Simulation summary

According to MACE-MPA-0 (machine-learned potential), MoNiSi (F-43m) (on the lattice of NbNiSi) has a shear modulus (Hill average) of 46.61 GPa, a Young's modulus (Hill average) of 128.1 GPa, an elastic constant C11 of 227.1 GPa, an elastic constant C12 of 139.8 GPa, an elastic constant C44 of 48.73 GPa and a Poisson's ratio (Hill average) of 0.374.
According to PBEsol, wurtzite AlAs (P63mc) has a shear modulus (Hill average) of 37.86 GPa, a Young's modulus (Hill average) of 96.70 GPa, an elastic constant C11 of 128.1 GPa, an elastic constant C12 of 50.61 GPa and an elastic constant C13 of 36.69 GPa. Experimentally, AlAs (F-43m) has a shear modulus of 42.4 GPa and a Young's modulus of 116 GPa.